Q: What does DFT-r2SCAN give for Sc6Sb3AsSe2 (C2/m)?
A: The calculated VBM–CBM gap is 0.00 eV.

Task: estimate the DFT-HSE06 result for orthorhombic Ga2AuMn (Pmma).
Answer: calculated VBM–CBM gap 0.00 eV

Task: estimate the DFT-HSE06 result for the (1 1 0) surface of monoclinic Ca2Sr5 (C2/m) (10.6 Å film).
Answer: calculated VBM–CBM gap 0.00 eV

Task: estimate the DFT-HSE06 result for the (1 0 1) surface of tetragonal Al2CuSc3 (P4/mmm) (6.1 Å film).
Answer: calculated VBM–CBM gap 0.00 eV

Task: estimate the DD-r2SCANH result for tetragonal ZnLiFrSe2 (I-4m2).
Answer: calculated VBM–CBM gap 3.40 eV

Q: What does DFT (LDA) give for an isolated sheet of monoclinic Mo3WSe4Te4 (Cm) (1 layer)?
A: The calculated VBM–CBM gap is 1.36 eV.

Q: What does DFT-HSE06 give for the (001) surface of ZrCd (P4/nmm) (8.9 Å film)?
A: The calculated VBM–CBM gap is 0.00 eV.

Q: What does DFT-r2SCAN give for the (100) surface of CuIrS2 (P2/m) (11.8 Å film)?
A: The calculated VBM–CBM gap is 0.48 eV.

Task: estimate the DFT-HSE06 result for the (100) surface of Hf5RhSb2 (I4/mcm) (10.9 Å film).
Answer: calculated VBM–CBM gap 0.00 eV

Task: estimate the AM05 result for the (0 1 0) surface of monoclinic AlCu4WTi2 (P2_1/m) (5.0 Å film).
Answer: calculated VBM–CBM gap 0.00 eV

Task: estimate the DFT-HSE06 result for a (100)-oriented film of CuPd2Fe (about 8 Å thick ({110} on the underlying tetragonal axes)).
Answer: calculated VBM–CBM gap 0.00 eV

Task: estimate the DFT-HSE06 result for monoclinic Ga2Mn2Y2B (C2/m).
Answer: calculated VBM–CBM gap 0.00 eV

Task: estimate the DFT-HSE06 result for the (1 1 0) surface of cubic CrKCs2Br6 (Fm-3m) (7.9 Å film).
Answer: calculated VBM–CBM gap 3.00 eV

Task: estimate the SCAN0 result for Ba3TaN3 (Cmcm).
Answer: calculated VBM–CBM gap 1.84 eV

Q: What does DFT-HSE06 give for monoclinic ZrGe2 (P2_1/m)?
A: The calculated VBM–CBM gap is 0.00 eV.
Measurements on ZrGe2 (oC12 (ZrSi2), Cmcm) find a band gap of 0 eV (a metal, no gap).

Task: estimate the HSE12s result for monoclinic MnS6F2 (C2/m) (remark: not the ground state).
Answer: calculated VBM–CBM gap 2.53 eV